First-principles data

KBiSe2 [R-3m] was studied in r²SCAN+rVV10, where its density equals 5.62 g cm⁻³, its signed distance to the hull of all other phases (positive above) equals -66 meV atom⁻¹ and its cohesive energy equals 3.15 eV per atom.
tetragonal Ag$_{2}$BaSn$_{2}$ [I4/mmm] was studied in r2SCAN, where its modulus of elasticity in shear equals 19 GPa and its elastic modulus equals 50 GPa.
K2PtCl6-type Cl$_{6}$HfRb$_{2}$ was studied in r²SCAN+rVV10, where its modulus of elasticity in shear equals 10 GPa and its elastic modulus equals 25 GPa.
Within r2SCAN, NiAs-type RhBi [P63/mmc] is found to have a net spin moment of 0.00 μB per atom.
rhombohedral ISbSr$_{2}$ [R$\bar{3}$m] was studied in HSE06, where its computed band-gap energy equals 1.72 eV.
Within r²SCAN+rVV10, NaBiSe2 [R-3m] is found to have a net spin moment of 0.00 μB per atom.
orthorhombic N$_{3}$VZn$_{2}$ [Cmc2$_{1}$] was studied in DD-r²SCANH with spin-orbit coupling, where its minimum direct energy gap less the fundamental gap with the dielectric-dependent hybrid DD-r²SCANH equals 0.17 eV.
Heusler Co$_{2}$MnSi [Fm$\bar{3}$m] was studied in r2SCAN, where its bulk elastic modulus equals 238 GPa.